| compound | space group | system | functional | result |
|---|---|---|---|---|
| Al$_{3}$B$_{2}$As$_{5}$ | No. 160 | - | M06-SX | computed direct band gap 1.405 eV |
| Ru$_{3}$Rh$_{2}$Ag intermetallic | No. 156 | - | HSE06 hybrid DFT | average DOS within approximately ±0.2 eV of the Fermi level 0.781 states/eV per atom |
| Cs$_{5}$K$_{3}$S$_{2}$Se$_{2}$ | No. 8 | uniaxial strain ∥ [100]: -2.4% | PET-OMat-S (machine-learned potential) | atomic volume 44.4 A^3/atom |
| nickel orthogermanate (Ni$_{2}$GeO$_{4}$) | No. 227 | at p = 16 GPa | PBEsol+DMFT | largest local d moment surviving at long times in the paramagnet 1.856 μ_B; instantaneous d-shell moment (maximum over sites) 1.894 μ_B |